Simulation summary

Al1 Cu1 Se4 Sn1 (I-4) by MACE-MPA-0 (machine-learned potential) (remark: without LO-TO splitting) -> highest Γ-point phonon frequency 313 cm^-1
Ag2 Ba1 Ge1 S4 (I222) by PBEsol (remark: without LO-TO splitting) -> highest Γ-point phonon frequency 380 cm^-1
NaSbO₂ (sodium metaantimonite) (C2/c) by r2SCAN+D4 (remark: without LO-TO splitting) -> highest Γ-point phonon frequency 606 cm^-1
Co1 Ni1 Zr2 (P2₁/m), -1% (001) biaxial strain by PBEsol (remark: without LO-TO splitting) -> highest Γ-point phonon frequency 227 cm^-1